DFT results

formula; symmetry; case; method; remark; result
LaIn3 intermetallic; Pm-3m, cubic; structure optimized with r2SCAN; hybrid DFT (HSE06); -; ρ₀λ product (constant mean free path approximation) 12.5 ×10⁻¹⁶ Ω m²
O-vacancy defect near the interface of an amorphous SiO2 film on amorphous InGaZnO4 (model #2); -; distance to interface 2 = 4.4 Å, in a-InGaZnO4, nearest neighbors 1 × Ga, 1 × In, 1 × Zn; hybrid DFT (HSE06); "one site in one model; shallow levels aren't counted; the defect moves or rebonds away from this site; a lower structure may be missing"; charge state stable throughout the band gap of amorphous InGaZnO4 2 e
gas-phase dissociation ZnCl2(thf)⁺ → ZnCl(thf) + Cl⁺; -; thf: tetrahydrofuran; ωB97M-V//ωB97X-D3(BJ); not checked against measurements; dissociation energy D_0 7.84 eV
a shorted capacitor of polar (Pca21) HfO2 (001) between TaN(001) electrodes; -; 8 cation planes thick, rock-salt TaN strained to fit the film, abrupt single-domain model, polarization counted from cubic fluorite, at the interface that the polarization points toward; r2SCAN+rVV10; "not checked against measurements; the electrode is strained by up to 6.4%; an electrode reconstructed; the film reconstructed here"; "areal density of O(film)–Ta(electrode) contacts 7.6 per nm²; shortest distance from a film oxygen atom to an electrode tantalum atom 2.03 Å; ⟨d⟩ of O(film)–Ta(electrode) contacts 2.07 Å; areal density of Hf(film)–N(electrode) contacts 7.6 per nm²; shortest distance from a film hafnium atom to an electrode nitrogen atom 2.13 Å; ⟨d⟩ of Hf(film)–N(electrode) contacts 2.25 Å"
wurtzite Al0.75Sc0.25N doped with 8.33% Y on the cation sites; -; zero stress, one Al32Sc12Y4N48 special quasirandom structure (SQS); r2SCAN+rVV10; -; "effective coordination number of nitrogen 3.7; mean bond length at N sites 1.951 Å"
the reaction SiH3SiH2SiH2* → SiH2SiH2* + SiH3* on Si-terminated ZrSi2(021) (axes c < a < b); -; -; optB88-vdW//rev-vdW-DF2; the same calculation in rev-vdW-DF2 missed its lab check; forward activation barrier from the adsorbed reactant 0.61 eV
NbRh3 intermetallic; P63/mmc, hexagonal; monocrystalline with (11-20) top facet, current flow along [0001], zero surface specularity; r2SCAN + a Boltzmann size-effect model; "not checked against measurements; its bulk resistivity comes from a calculation that missed its lab check"; "ρ_film (5 nm, 295 K) 15.0 uOhm cm; ρ_film (10 nm, 295 K) 12.8 uOhm cm; ρ_film (20 nm, 295 K) 11.6 uOhm cm"
KAu4In2 intermetallic; I4/mcm, tetragonal; structure optimized with r2SCAN; DFT (r2SCAN); -; "ballistic conductance per unit area across the (001) plane 0.579 ×10¹⁵ S/m²; ballistic conductance per unit area across the (100) plane 0.294 ×10¹⁵ S/m²; ballistic conductance per unit area across the (110) plane 0.285 ×10¹⁵ S/m²; ballistic conductance per unit area across the (101) plane 0.479 ×10¹⁵ S/m²; ballistic conductance per unit area across the (111) plane 0.430 ×10¹⁵ S/m²"
Si2N2O; Cmc21; F on O's site next to a vacancy of N, charge +1, spin 1/2, about C1 symmetry, nucleus: Si with 1 O at 1.62 Å and 3 N at 1.71 to 1.72 Å, 2.92 Å from the atom with the most spin; r2SCAN on HSE06 geometries; this charge is never the stable one; integrated spin magnetization in the atom's Voronoi volume 0.009 electrons
low-density non-crystalline InGaZnO4 (mass density 5.24 g/cm³); -; "O atom (bonded to 2 Ga and 1 Zn; 2.78 Å from the defect) at an O vacancy (charge +2; the missing O was bonded to 2 Ga and 1 Zn; nearest metals Ga at 2.2 Å, Zn at 2.3 Å, Ga at 2.6 Å, Zn at 3.0 Å and Ga at 3.3 Å)"; DFT (r2SCAN); "not checked against measurements; a learned potential made the glass; the structure isn't a minimum in HSE06; includes a lasting rearrangement of the glass; without the cell's charged background, about 0.2 eV higher per unit of positive charge; with the core hole its sign may differ"; "initial-state O 1s binding energy relative to the average for oxygen in the defect-free film 0.16 eV; O 1s BE shift (initial state only, same atom, defective minus pristine) -0.04 eV"
reaction of adsorbed MoOCl4 with adsorbed Zn to give adsorbed MoOCl3 and adsorbed ZnCl on Mo(110) pre-covered with 14.3 Zn atoms per nm²; -; A = 1.12 nm²; harmonic transition-state theory on rev-vdW-DF2; "this method missed its lab check on clean surfaces' barriers; the barrier may be too low, as DFT didn't follow the whole path; DFT didn't follow the whole path; may be too fast, as any rise to the separated fragments isn't counted"; "log10 of the forward rate coefficient in s⁻¹ per surface site at 200 °C, for unit coverages of the reactants 11.2; log10 of the forward rate coefficient in s⁻¹ per surface site at 300 °C, for unit coverages of the reactants 11.5; log10 of the forward rate coefficient in s⁻¹ per surface site at 400 °C, for unit coverages of the reactants 11.7"
gas-phase reaction Al(tBu)Cl2 → AlHCl2 + Me2C=CH2; -; -; r2SCAN-D4//PBE0-D3(BJ); the same calculation in ωB97M-V missed its lab check; single-step barrier height in enthalpy at 298 K 131.8 kJ/mol
SiI2N(CH3)2(a) → SiIN(CH3)2(a) + I(a) on the Si-terminated (10-12) face of TaSi2; -; -; r2SCAN+rVV10//rev-vdW-DF2; "not checked against measurements; the surface itself rearranges"; surface reaction energy ΔE, each adsorbate in its own cell -0.75 eV
titanium-doped HfO2, orthorhombic, space group Pbcn (No. 60), 25% cation-site doping; -; zero stress, one Hf24Ti8O64 special quasirandom structure (SQS); HSE06 on r2SCAN+rVV10 geometries; not checked against measurements; "HOMO offset relative to the polar orthorhombic Pca2_1 phase, with levels aligned at the anions -0.35 eV; conduction-band offset relative to the polar Pca21 phase (anion-aligned) 0.21 eV"
dried amorphous SiO2, with strained, exposed Si and 1.4 free OH per nm²; -; "N atom (bonded to 2 C and Hf, and to Si of the surface; one of 2 alike) of intact adsorbed HfCp(NMe2)3, coverage 0.69 per nm²"; r2SCAN ΔSCF on r2SCAN+rVV10 geometries; "its lab check passed, but had no case like this; one small patch, and a learned potential made the glass; the surface is metastable, as it has a lower form; partly dissociated, with a bond stretched by over 18%"; N 1s XPS binding energy referred to the vacuum level of the surface before adsorption and calibrated to a single measured peak 404.88 eV
near-interface N dangling bond back-bonded to two Si for Si3N4 on Si(111); -; 0.8 angstroms inside the Si3N4 (amorphous) from interface 1; hybrid DFT (HSE06); "one site in one model; a nearby site is lower; a lower state of another sort isn't counted; this method missed its lab check"; effective correlation energy U (negative for negative-U behavior), charge state 0 1.08 eV
amorphous 2:1:3 indium-gallium-zinc oxide; -; "In atom (bonded to 6 O; 2.80 Å from the defect) at interstitial H (charge -1; as a hydroxyl; nearest metals In at 2.5 Å, Zn at 2.7 Å, In at 2.8 Å, In at 2.8 Å and In at 3.1 Å)"; LAK on r2SCAN geometries; "such values missed their lab check, which had only other elements; a learned potential made the glass; it may ionize in a larger cell; metals trap two of the electrons, and in HSE06 such forms are almost never as stable as charge +1; includes a lasting rearrangement of the glass"; nuclear quadrupole interaction constant C_Q(¹¹⁵In) 219 MHz
SiH2I2(ads) on the mixed Ni–Si termination of NiSi(010) (unit cell edges b < a < c); -; -; r2SCAN+rVV10//rev-vdW-DF2; "the same calculation in rev-vdW-DF2 missed its lab check on binding energies; some starts fell apart, so it may be short-lived"; "Gibbs free energy change on adsorption (harmonic) at 200 °C and 10 Pa -0.18 eV; Gibbs free energy change on adsorption (harmonic) at 300 °C and 10 Pa 0.09 eV; Gibbs free energy change on adsorption (harmonic) at 400 °C and 10 Pa 0.35 eV"
amorphous 3:1:1 indium-gallium-zinc oxide; -; "O atom (bonded to 2 In and 1 Ga; to 3 In and 1 Ga without the defect; 2.54 Å from the defect) at interstitial H (charge +1; as a hydroxyl; nearest metals Zn at 2.5 Å, In at 2.7 Å, Zn at 2.7 Å, In at 2.8 Å and Zn at 2.8 Å)"; DFT (r2SCAN); "not checked against measurements; a learned potential made the glass; without the cell's charged background, about 0.2 eV higher per unit of positive charge; with the core hole its sign may differ"; "initial-state O 1s binding energy relative to the average for oxygen in the defect-free film -0.04 eV; O 1s BE shift (initial state only, same atom, defective minus pristine) -0.02 eV"
C15 Pd2Ca; Fd-3m, cubic; structure optimized with r2SCAN; r2SCAN + Boltzmann transport with a constant relaxation time; this method missed its lab check on Hall coefficients for a constant mean free path; ordinary Hall coefficient R_0 in the weak-field limit at 295 K (negative for electron-like carriers) -0.350 ×10⁻¹⁰ m³/C
clean Si(001)-2×1, with its top layer of Ge; -; "reaction In (second layer) + Ge (top layer) → In (top layer) + Ge (second layer) (direct exchange between the top two layers; the two bonded atoms swap places directly, with no adatom or vacancy to help), 2.36 nm² cell"; transition-state theory on RPBE//r2SCAN+rVV10; not checked against measurements; "log10(k/s⁻¹) at 400 °C 8.0; log10(k/s⁻¹) at 600 °C 9.1; log10(k/s⁻¹) at 800 °C 9.8; log10(k/s⁻¹) at 1000 °C 10.3"
SiCl4 on clean Ir(111); -; coverage 0.98 per nm², reacted: split into SiCl3 (on Ir) and Cl (on Ir), 1 Si-Cl bond opened; vdW-DF2; "the same calculation in r2SCAN+rVV10 missed its lab check; other products may be lower"; reactive chemisorption energy, gas-phase reference (negative = exothermic) -1.07 eV
reaction Ti(N(CH3)2)Cl2* → TiCl2* + N(CH3)2* on Si-terminated C54-TiSi2(111); -; -; RPBE//rev-vdW-DF2; this method puts whole depositions too far uphill; surface reaction energy ΔE, each adsorbate in its own cell 0.27 eV
an antiparallel bilayer of ZrSe2 sliding from AbC AcB to AbC BaC stacking; -; under a vertical pressure of 8 GPa, sites lettered from the bottom, anions in capitals; rev-vdW-DF2; "not checked against measurements; sensitive to the choice of valence shells"; "E_DW (shear wall, FK model) 1.310 eV/nm; energy per unit length of a tensile strain soliton (FK model) 2.057 eV/nm; tensile DW width (FK model) 3.19 nm"
Co(CO)2(a) → Co(CO)(a) + CO(a), CoAl(110), Al/Co termination; -; -; optB88-vdW//rev-vdW-DF2; this method puts whole depositions too far uphill; surface reaction energy ΔE, each adsorbate in its own cell 0.09 eV
w-aluminium nitride; -; O_N–Ga_Al, charge +1, atom: Ga with 3 N at 1.90 to 1.91 Å and 1 O at 2.09 Å, part of the defect; HSE06 ΔSCF on r2SCAN geometries; such values missed their lab check, which had only other elements; Ga 2p BE shift referenced to the gallium-on-aluminum defect with charge 0 1.19 eV
clean Cu(111) surface; -; "reaction Ru(EtCp)2 → C14H17Ru* + H* (by C-H scission; Ru(EtCp)2 = bis(ethylcyclopentadienyl)ruthenium) at a full inhibitor layer of pyrrole (bound by pyrrole → C4H4N* + ½ H2; 4.0 per nm²), supercell area of 1.48 nm²"; r2SCAN+rVV10; -; "QTAIM charge of the reacting Cu atom at the transition state 0.07 e; QTAIM charge of the reacting C atom at the transition state -0.02 e; QTAIM charge of the reacting H atom at the transition state -0.26 e"
surface-bound CH3C(CH2)NCCH2 on silicon-terminated NiSi2(111); -; -; rev-vdW-DF2; -; "shortest adsorbate-to-substrate C–Si bond distance 1.90 Å; shortest adsorbate-to-substrate C–Ni bond distance 2.24 Å; maximum C–C bond distance in the adsorbate 1.53 Å; longest intra-adsorbate C-N bond length 1.38 Å"
gas-phase dissociative ionization e⁻ + ZrCl3(NHMe) → ZrCl3 + NHMe⁺ (rearranged) + 2 e⁻; -; -; CCSD(T)//ωB97X-D3(BJ); not checked against measurements; thermochemical threshold at 0 K 10.07 eV
vacuum-separated Hf0.5Zr0.5O2 (-111) slab containing 5 cation layers and constructed from the monoclinic structure (space group P21/c); -; Hf planes alternating with Zr planes, each surface with 4 excess O bound as peroxo species per 44 Å² cell; r2SCAN+rVV10; not checked against measurements; "tensile (+) or compressive (−) surface stress along the cell's 6.73 Å axis -1.52 N/m; surface stress component perpendicular to the 6.73 Å axis (positive in tension) -2.26 N/m; magnitude of the surface stress f_xy (x along the 6.73 Å cell edge) 0.21 N/m"
aqueous conversion of [TiO(C2F3O2)(OH)(H2O)3] (distorted octahedral, singlet, ligand bound by 1 carboxyl O) to [Ti(C2F3O2)(OH)3(H2O)2] (octahedral, singlet, ligand bound by 1 carboxyl O); -; "balanced by liquid water; ligand, in any protonation state: trifluoroacetate"; PBE0-D3(BJ)/SMD//B3LYP-D4 with no outer waters; not checked against measurements; change in standard Gibbs free energy at 25 °C -13.2 kJ/mol
C2H4(ads) → CH2CH(ads) + H(ads) on NiAl(110) with mixed Al/Ni termination; -; -; harmonic transition-state theory on rev-vdW-DF2; this method missed its lab check on barriers; "log10 of the forward rate constant in s⁻¹ at 200 °C 4.4; log10 of the forward rate constant in s⁻¹ at 300 °C 5.8; log10 of the forward rate constant in s⁻¹ at 400 °C 6.7; log10 k_b (s⁻¹ per site, unit coverages) at 300 °C 7.0; log10 of the reactive sticking probability at 300 °C -6.4"